Computed values

crystal  space group  case  theory  remark  result  experiment
hexagonal CaPd4Al6  P-6m2  Pd-site Ni (9-fold site), substituted fraction x = 1/12  PBEsol  -  density of states within about 0.4 eV of the Fermi level 0.357 states/eV per atom  -
rhombohedral Ru2Ni2Cu3  R3m  Ru-site Ag (next to 6 Cu and 6 Ru), Ag doping level: 25%  PBEsol  -  density of states within about 0.4 eV of the Fermi level 0.958 states/eV per atom  -
cubic V6RhGa  Pm-3  -  optB88-vdW  -  density of states within about 0.4 eV of the Fermi level 1.153 states/eV per atom  -
tetragonal TiZnIn2  P4/mmm  Zn-site Au, substituted fraction x = 1/8  r²SCAN+SOC  -  density of states within about 0.4 eV of the Fermi level 0.359 states/eV per atom  -
isoferroplatinum (FePt3)  -  -  r²SCAN  not the ground state  density of states within about 0.4 eV of the Fermi level 0.799 states/eV per atom; spin polarisation near the Fermi level -32.39 %; largest spin moment on one atom 3.584 μB  ordered moment 3.3 μB (for Fe)
Hf14ReTe10  I4/m  -  TM  -  density of states within about 0.4 eV of the Fermi level 0.445 states/eV per atom  -
PdAg5Sn2  P3m1  -  r²SCAN-L  -  density of states within about 0.4 eV of the Fermi level 0.336 states/eV per atom  -
Pb2TiNbO6  P4/mmm  Sn substituting for Pb, 1 in 8  OFR2  -  density of states within about 0.4 eV of the Fermi level 0.281 states/eV per atom  -
hexagonal Ag4Zn3  P6/mmm  -  vdW-DF-C09  -  density of states within about 0.4 eV of the Fermi level 0.320 states/eV per atom  -
orthorhombic Y2PdGa7  C222  Y-site Hf, substituted fraction x = 1/6  SOGGA11  -  density of states within about 0.4 eV of the Fermi level 0.321 states/eV per atom  -
monoclinic V11Fe  C2/m  -  r²SCAN  -  density of states within about 0.4 eV of the Fermi level 1.312 states/eV per atom  -
cubic Zr6BiSb  Pm-3  -  r²SCAN  -  density of states within about 0.4 eV of the Fermi level 1.249 states/eV per atom  -
rhombohedral VZn3Ga3  R-3m  -  AM05  -  density of states within about 0.4 eV of the Fermi level 0.295 states/eV per atom  -
4Hb-TaS2  -  Ta-site Ca (site 1 of 2), substituted fraction x = 1/12  N12  -  density of states within about 0.4 eV of the Fermi level 0.471 states/eV per atom  -
hexagonal Sr3Ca2Al5Sn  P-6m2  Ca-site Cd, Cd doping level: 25%  revTPSS  -  density of states within about 0.4 eV of the Fermi level 0.457 states/eV per atom  -
monoclinic Y6P2Sb3As  Cm  -  r²SCAN  -  density of states within about 0.4 eV of the Fermi level 0.139 states/eV per atom; energy of mixing from Y3PSb2 and Y3PAs2 in the P-3m1 structure 11.06 meV/atom  -
tetragonal LuCrO4  I41/amd  neutral vacancy on the Cr sublattice, 36-atom simulation cell  HSE06  -  density of states within about 0.4 eV of the Fermi level 0.064 states/eV per atom; net spin moment of the cell 0.000 μB; largest spin moment on one atom 0.837 μB  -
tetragonal Zr2PdSb3  P-4m2  -  TM  -  density of states within about 0.4 eV of the Fermi level 0.542 states/eV per atom  -
monoclinic In5GaN4Sb2  Cm  N-site As (site 3 of 4), As doping level: 8.33%  MVS  -  density of states within about 0.4 eV of the Fermi level 0.077 states/eV per atom  -
1T-VS2  P-3m1  -  r²SCAN+D3(BJ)  -  density of states within about 0.4 eV of the Fermi level 0.573 states/eV per atom; spin polarisation near the Fermi level 67.41 %; largest spin moment on one atom 1.121 μB  -
tetragonal ErIr2Si2  I4/mmm  neutral vacancy on the Er sublattice, 25-atom simulation cell  PBEsol  doubtful  density of states within about 0.4 eV of the Fermi level 0.952 states/eV per atom  -
orthorhombic CaZn2Sb2  Amm2  -  PBEsol  -  density of states within about 0.4 eV of the Fermi level 0.141 states/eV per atom  -
tetragonal CoAl2  P4/mmm  Al-site Sn, substituted fraction x = 1/16  r²SCAN  -  density of states within about 0.4 eV of the Fermi level 0.428 states/eV per atom  -
tetragonal ScFe4As2  P42/mnm  -  HISS  -  density of states within about 0.4 eV of the Fermi level 0.240 states/eV per atom; spin polarisation near the Fermi level -54.01 %; largest spin moment on one atom 2.901 μB  -
monoclinic Au2GaTe3  Cc  Te-site Br (site 3 of 3), substituted fraction x = 1/18  HSE06  -  density of states within about 0.4 eV of the Fermi level 0.308 states/eV per atom  -
Mg2FeRh4Ge  P4/mmm  -  PBEsol  -  density of states within about 0.4 eV of the Fermi level 0.348 states/eV per atom; spin polarisation near the Fermi level -4.66 %; largest spin moment on one atom 3.294 μB  -
tetragonal V3Te2  I4/mmm  neutral vacancy on the vanadium sublattice (9-fold site), 25-atom simulation cell  r²SCAN+D3(BJ)  -  density of states within about 0.4 eV of the Fermi level 0.728 states/eV per atom  -
tetragonal PdAu6  P4/mmm  -  PBEsol  -  density of states within about 0.4 eV of the Fermi level 0.307 states/eV per atom  -
spinel Mg2VO4  -  -  LDA  -  density of states within about 0.4 eV of the Fermi level 0.378 states/eV per atom; spin polarisation near the Fermi level 97.54 %; largest spin moment on one atom 0.921 μB  -
Sc2SbO2  I4/mmm  Bi substituting for Sb, 1 in 5  rev-vdW-DF2  -  density of states within about 0.4 eV of the Fermi level 0.134 states/eV per atom  -
BaCa2Au2  Cmc21  Rb substituting for Ba, 1 in 6  PBEsol  -  density of states within about 0.4 eV of the Fermi level 0.681 states/eV per atom  -
rhombohedral Mn2CrGeS6  R3  neutral interstitial Cu atom, 30-atom simulation cell  r²SCAN  -  density of states within about 0.4 eV of the Fermi level 0.315 states/eV per atom; spin polarisation near the Fermi level 51.17 %; net spin moment of the cell 31.97 μB; largest spin moment on one atom 4.135 μB  -